DFT results

Mo3VSe7Te (space group Cm), two-dimensional structure, 2 layers thick / rVV10 / electronic density of states near the Fermi level (within about 0.2 eV) 0.522 states/eV per atom
La2ScAg (space group P4mm) / WC / electronic density of states near the Fermi level (within about 0.2 eV) 1.459 states/eV per atom / Fermi-surface average of vF 2.638 10⁵ m/s